Computed values

Q: What does hybrid DFT (HSE06) give for trigonal InCdGaF6 in P312?
A: The calculated widest DOS gap near the Fermi level E_F is 4.041 eV and the calculated energy separation between the highest filled and lowest empty states is 4.041 eV.